{"formula": "rhombohedral Ti₂CN", "sg": "R3̄m", "case": "(101̄0)-oriented surface, film 5.2 angstroms in thickness", "xc": "PET-OMat-S (machine-learned potential)", "surface energy σ [J/m^2]": 3.3}
{"formula": "orthorhombic Ti₂N₂S", "sg": "Cmc2₁", "xc": "AM05", "cell volume per atom [Å3/atom]": 18}